## the reaction SiClF3* → SiClF2* + F* on Si-terminated IrSi(011) (axes b < a < c)
harmonic transition-state theory on rev-vdW-DF2 results
remark: this method missed its lab check on barriers
log10(kf/s⁻¹) at 200 °C: 5.2
log10(kf/s⁻¹) at 300 °C: 6.3
log10(kf/s⁻¹) at 400 °C: 7.2
log10 of the backward rate constant in site⁻¹ s⁻¹ at 300 °C and unit coverages: -5.5
reactive sticking coefficient at 300 °C (log10): -7.0

## bare ruthenium(0001), tetrakis(dimethylamido)hafnium adsorbed on a full inhibitor layer of 1-hexyne (bound by BuCCH → C6H9* + ½ H2; 6.3 per nm²), slab cell with a surface area of 1.57 nm²
optB88-vdW//r²SCAN+rVV10 results
remark: not checked against measurements
energy change on adsorption of the intact molecule (negative if bound): -0.81 eV

## gas-phase dissociation Rh(MeCp)2 → Rh(MeCp) + MeCp
B2GP-PLYP-D3(BJ)//ωB97X-D3(BJ) results
remark: not checked against measurements
dissociation energy at 0 K: 4.21 eV

## H-transfer step from adsorbed CH2OH to the Mo(111) surface, CH2OH* → CHOH* + H*
harmonic transition-state theory on RPBE//rev-vdW-DF2 results
log10(kf/s⁻¹) at 200 °C: 7.3
log10(kf/s⁻¹) at 300 °C: 8.3
log10(kf/s⁻¹) at 400 °C: 9.0
log10 of the backward rate constant in site⁻¹ s⁻¹ at 300 °C and unit coverages: 7.0

## alpha-cristobalite SiO2 (101) surface, single silanol coverage 4.9 /nm², reaction O-SiPh(OMe)2* + H2O + H2O → O-SiPh(OH)(OMe)* + MeOH + H2O (co-reactant's ligand exchange; following O-H* + SiPh(OMe)3 → O-SiPh(OMe)2* + MeOH; the grafted Si is bonded to one O of the surface), lateral cell area of 1.63 nm²
transition-state theory on RPBE//r²SCAN+rVV10 results
remark: r2SCAN+rVV10 missed its lab check on barriers; a higher saddle may lie on the way; the products lie above the transition state
log10 of the rate constant in s⁻¹ from the adsorbed state at 100 °C: -7.6
log10 of the rate constant in s⁻¹ from the adsorbed state at 200 °C: -3.6
log10 of the rate constant in s⁻¹ from the adsorbed state at 300 °C: -1.0
log10 of the rate constant in s⁻¹ from the adsorbed state at 400 °C: 0.8

## 4H-CSi, interstitial O atom, spin-polarized, total moment 1 μB at charge state +1 and 0 μB at charge state 0, not the lowest-energy structure but a metastable one at charge state 0
HSE06 + one-dimensional multiphonon theory results
remark: the carrier changes its orbital on the way; from an extrapolated curve; such values missed their lab check badly, and real capture can be far faster
direct nonradiative multiphonon hole capture cross section at T = 300 K, initial charge state 0: 2.2e-17 cm²
direct nonradiative multiphonon hole capture cross section at T = 150 K, initial charge state 0: 1.3e-18 cm²
direct nonradiative multiphonon hole capture cross section at T = 450 K, initial charge state 0: 9.3e-17 cm²
hole trapping coefficient at 300 K via direct multiphonon emission, trap charge state 0 prior to capture: 2e-10 cm³/s
local Arrhenius activation energy of the cross-section for capturing a hole at charge 0, near 300 K: 0.10 eV

## pristine (0001) facet of α-phase Al2O3, surface Al atom (bonded to 3 O, and to C of the adsorbate; 0.6 Å above the adsorbate-free surface's top heavy atom; one of 2 alike) beside reacted AlEt3 (split into C2H5Al (on O) and 2 × C2H5 (on Al)), at a coverage of 0.73/nm²
r²SCAN on r²SCAN+rVV10 geometries results
remark: other products may be lower
Al Bader charge (ground state): 2.42 e
Q_Bader of Al (final state, incl. core-hole charge): 2.77 e

## Ca-Hf co-doped wurtzite AlN with 8.33% Ca and 8.33% Hf on the cation sites, (0001) film, equibiaxial strain -1%, one SQS realization, cell contents Al40Ca4Hf4N48
r2SCAN results
remark: the same calculation in r2SCAN+rVV10 missed its lab check
high-frequency dielectric constant perpendicular to the c axis: 4.57
ion-clamped dielectric constant parallel to c: 4.80

## Si3N4 glass, one Kr atom
r²SCAN+rVV10 results
remark: not checked against measurements; a learned potential made the glass; in some cells a lower path may be missing
median permeation activation energy EP (5 cells, maximum along the most favorable pathway through the glass, measured from the free gas): 9.01 eV
median ZPE-corrected permeation barrier over 5 cells, from the free gas to the highest point of the easiest path through the amorphous network: 9.04 eV
activation energy for diffusion, from the most stable site to the top of the easiest path through the glass (median of 5 cells): 7.04 eV
activation energy for diffusion with ZPE correction (peak of the most favourable route through the glass, measured from the lowest-energy site, median across 5 cells): 7.04 eV

## single Ba impurity in carbon-doped silicon oxide (SiCOH) with 25% CH2 bridging, defect charge +2, EF at mid-gap, mean over cells (lowest-energy site in each)
r²SCAN+rVV10 on r²SCAN geometries results
remark: not checked against measurements; the glass is a bond-switching model
solution energy relative to bulk Ba: -1.61 eV
incorporation energy relative to an isolated Ba atom: -3.81 eV

## single-layer ZrSe2 capped with an oppositely oriented HfSe2 monolayer in the AbC AcB arrangement, stacking sequence read from the bottom up, capital letters denote anions, lattice-matched by strain
rev-vdW-DF2 with spin-orbit coupling results
remark: not checked against measurements
VB edge position at Γ relative to E_vac on the upper side: -5.422 eV
layer-resolved VBM weight (layer 1, numbered bottom to top): 81 %
layer-resolved VBM weight (layer 2, numbered bottom to top): 19 %
conduction band minimum at M relative to the top vacuum level: -5.238 eV
projected weight of the lowest-energy conduction band state on layer 1 from the bottom: 99 %
projected weight of the lowest-energy conduction band state on layer 2 from the bottom: 1 %

## BaPtSi in P213, r2SCAN lattice parameters and atomic positions
r²SCAN + spin-orbit coupling + Boltzmann transport with a constant mean free path results
remark: the same calculation in r2SCAN missed its lab check
ordinary Hall coefficient R0 in the weak-field limit at 295 K (negative for electron-like carriers): 13.4 ×10⁻¹⁰ m³/C